Computed values

compound  space group  case  theory  remark  result
BaCuSi(100) slab  P4/nmm, no. 129  thickness t = 8.3 Å  HSE12+SOC  doubtful  D(E) averaged from about 0.2 eV below to about 0.2 eV above EF 0.271 states/eV per atom
RhPt₂Cu₈(100) slab  C2/m, no. 12  thickness t = 12.7 Å  DFT-PBEsol  -  theoretical Eg 0.00 eV